First-principles data

Compound, Case, Theory, Remark, Result
CH3CH2OH* → CH3CHOH* + H* on Mo(110) already carrying 5.3 × 10¹⁴ Br adatoms/cm², surface cell area 1.12 nm², harmonic transition-state theory on rev-vdW-DF2, "this method missed its lab check on clean surfaces' barriers; the layer rearranges into a higher form than its reference, and a lower one may exist; the barrier may be too high, as the path starts above the reactants' lowest state", "log10 of the forward rate constant in s⁻¹ (200 °C) 3.7; log10 of the forward rate constant in s⁻¹ (300 °C) 5.0; log10 of the forward rate constant in s⁻¹ (400 °C) 6.0; log10 of the backward rate constant in s⁻¹ (300 °C, per site at unit coverages) 5.9"
CH3CH2CH2CH3* → CH3CH2CH2CH2* + H* on Ru(0001), -, harmonic transition-state theory on r2SCAN+rVV10//rev-vdW-DF2, the same calculation in rev-vdW-DF2 missed its lab check on barriers, "log10 of the forward rate constant in s⁻¹ (200 °C) 7.1; log10 of the forward rate constant in s⁻¹ (300 °C) 8.0; log10 of the forward rate constant in s⁻¹ (400 °C) 8.7; log10 of the backward rate constant in s⁻¹ (300 °C, per site at unit coverages) 4.7; log10 of the reaction probability per collision from the gas (300 °C) -1.6"